DFT results

interstitial B in a TiN(001)/a-HfO$_{2}$/TiN(001) stack, separation of 1.3 Å from the electrode's top atomic plane facing interface 1, areal concentration 8.6×10¹³ cm⁻² | HSE06 (remark: one site in one model; not checked against measurements) | formation energy at the electrode's Fermi level (against α-rhombohedral B) 1.72 eV
Al on Hf's site in a stack of monoclinic HfO2(010) between Mo(110) electrodes, 5.5 Å from the electrode's outer plane at interface 1, in the monoclinic HfO2, at a site bonded to 7 O, 9.4×10¹³ per cm² | HSE06 (remark: one site in one model; a hybrid's energy for a metal is a doubtful reference; not checked against measurements) | E^f with the electron chemical potential at the electrode Fermi level, referred to elemental fcc Al and hcp Hf 2.03 eV
interstitial F in a stack of amorphous Al2O3 between Ru(0001) electrodes, 3.5 Å inside the electrode from interface 2, 10.5×10¹³ per cm² | HSE06 (remark: one site in one model; run without spin; not checked against measurements) | E$_{form}$ (E$_{F}$ = electrode Fermi level, μ referenced to molecular F$_{2}$) 2.94 eV
Mg on Hf's site in a stack of amorphous HfO2 and amorphous SiO2 between TiN(001) electrodes with 1.7 more O per nm², 2.5 Å from the electrode's outer plane at interface 1 (with the amorphous HfO2), at a site bonded to 1 N + 6 O, 8.6×10¹³ per cm² | LAK (remark: one site in one model; not checked against measurements) | E$_{f}$ at the electrode's Fermi level vs. hcp Mg and hcp Hf 0.96 eV